1. a free-standing (111) film of 3 cation layers cut from monoclinic (P21/c) HfO2, bare: r2SCAN+rVV10 (remark: not checked against measurements) mean bond length of O bound to 2 cations (at the surface) 1.99 Å, mean Bader charge of O bound to 2 cations (at the surface) -1.26 e, mean bond length of O bound to 3 cations (at the surface) 2.14 Å, mean Bader charge of O bound to 3 cations (at the surface) -1.33 e, mean bond length of O bound to 4 cations (at the surface) 2.20 Å, mean Bader charge of O bound to 4 cations (at the surface) -1.34 e